Simulation summary

HfO2: the (−111) surface of monoclinic HfO2 with 3 O and 2 H added, structure e80cf7 was studied in DFT (r2SCAN), where its E − E<sub>initial</sub> equals -2.35 eV.
Within HSE06+D3, Cu2ZnSiTe4 [I-42m] is found to have an average volume per atom of 26 Å3/atom.
an InAs–GaAs alloy (47% GaAs) with carbon doping of 10^16.1 cm⁻³, grown at 500 °C (anion share 0.5, hydrogen pressure 10^−1 bar) and post-annealed at 400 °C was studied in VASP (PBEsol), where its log₁₀ of the free-hole density n<sub>h</sub> in cm⁻³ equals 18.05, its log10 of the compensating charge concentration in cm⁻³ equals 15.19 and its μ − μ<sub>sat</sub> equals 1.48 eV.
Within DFT (r2SCAN), hexagonal BePtCa [No. 194] is found to have a mass density of 7.21 g cm⁻³, an energy above the convex hull of competing phases of 43 meV per atom, an E<sub>coh</sub> per atom of 4.60 eV per atom and an electronic DOS g(E<sub>F</sub>) of 0.34 per eV per atom.
half-Heusler BiCuMg [No. 216] was studied in DFT-PBE, where its total magnetic moment per atom equals 0.0 μ_B/atom.
Pb2PdBr6 [P21/c] was studied in r2SCAN+rVV10, where its total magnetic moment per atom equals 0.0 μ_B/atom.
orthorhombic BeCdK<sub>4</sub>O<sub>4</sub> [No. 23] was studied in DD-r2SCANH with spin-orbit coupling, where its calculated band gap equals 4.9 eV.
CdTe doped to 10^17.4 cm⁻³ with arsenic and grown at 420 °C with the anion chemical potential a fraction 0.2 of the way from the anion-poor to the anion-rich limit was studied in HSE (33% exact exchange) defect energies in mass action, where its log₁₀ of the free-hole density n<sub>h</sub> in cm⁻³ equals 17.13, its log₁₀ solid solubility (cm⁻³) equals 17.23 and its μ − μ<sub>sat</sub> equals 0.0419 eV.
The P<sub>S</sub> defect in anticotunnite Rb<sub>2</sub>S was studied in the study of a defect (r2SCAN+rVV10, against HSE06's band edges), where its E<sub>f</sub>(defect) at E<sub>F</sub> = (E<sub>V</sub> + E<sub>C</sub>)/2 for the most favorable chemical potentials equals 0.84 eV.
Within DFT (r2SCAN), monoclinic BiSr<sub>2</sub>F [No. 14] is found to have a total magnetic moment per atom of 0.0 μ_B/atom.
Within our DFT code (PBEsol), Si: the Si(001) surface with 1 Cl and 2 F added, and 1 Si removed, structure 9d264c is found to have an E − E<sub>initial</sub> of -0.54 eV.
Within DFT-PBE, orthorhombic SnPt<sub>2</sub>Cs<sub>2</sub> [No. 71] is found to have an average volume per atom of 34 Å3/atom.
Within r2SCAN+D4, CuSbI [P-3m1] is found to have a total magnetic moment per atom of 0.0 μ_B/atom.
alpha-WB [No. 141] was studied in DFT (r2SCAN), where its total magnetic moment per atom equals 0.0 μ_B/atom.
triclinic Ta<sub>2</sub>AlLi<sub>7</sub>O<sub>10</sub> [No. 2] was studied in DFT (r2SCAN), where its mass density equals 5.59 g cm⁻³, its energy above the convex hull of competing phases equals 13 meV per atom and its E<sub>coh</sub> per atom equals 5.70 eV per atom.
Within r2SCAN+rVV10, monoclinic HgRu<sub>2</sub>Ba<sub>2</sub>As<sub>2</sub> [No. 11] is found to have an E<sub>form</sub> of -0.7 eV per atom.